Within SCAN, Ti2NbN3 (titanium niobium nitride) (space group Immm, No. 71) is found to have a near-Fermi-level density of states (DOS, window half-width ≈ 0.2 eV) of 0.422 states/eV per atom.
Within SevenNet-0 (machine-learned potential), Cd2HgTe3 (cadmium mercury telluride) (space group I-4m2, No. 119) is found to have a volume of 36.6 Å^3/atom.